Q: What does HSE06+D3(BJ)//r²SCAN+rVV10 give for 4-atom Sb nucleus on a substrate-free MoS2 monolayer with one S vacancy for every 16 top S sites (most stable configuration found, no reaction with the surface) (remark: the same calculation in r2SCAN+rVV10 missed its lab check; each separated part has a vacancy of its own)?
A: The binding energy per atom against isolated adatoms (positive if bound) is -0.97 eV and the energy to split into adsorbed clusters of 2 and 2 atoms is 0.23 eV.

Q: What does r²SCAN+rVV10 give for Ta_2 on clean TiN(100) (most stable configuration found, no reaction with the surface) (remark: this method missed its lab check; the program warned about an electronic state)?
A: The binding energy per atom against isolated adatoms (positive if bound) is 1.25 eV, the energy to detach one atom as an isolated adatom is 2.49 eV, the energy per atom relative to the bulk metal is 2.88 eV and the binding energy per atom against free atoms (positive if bound) is 5.42 eV.

Task: estimate the GGA-PBEsol result for a 3-atom Au cluster on bare Ge(100), with buckled dimers (p(2×2)) (lowest form found, unreacted with the surface) (remark: the same calculation in r2SCAN+rVV10 missed its lab check; may include a change of the surface itself; rests on an intact structure that is metastable against reacting with the surface).
Answer: binding energy per atom against isolated adatoms (positive if bound) 0.26 eV, energy to detach one atom as an isolated adatom 0.58 eV, energy per atom relative to the bulk metal 0.50 eV and binding energy per atom against free atoms (positive if bound) 3.23 eV

Task: estimate the rev-vdW-DF2 result for 3-atom titanium cluster on the (111) surface of silicon, each top Si atom capped by one H (energetically lowest form found, including reactive binding to the surface) (remark: the same calculation in r2SCAN+rVV10 missed its lab check; it reacts with the surface, and a lower structure may well be missing).
Answer: binding energy per atom against isolated adatoms (positive if bound) 1.82 eV, energy per atom relative to the bulk metal 0.91 eV and binding energy per atom against free atoms (positive if bound) 4.47 eV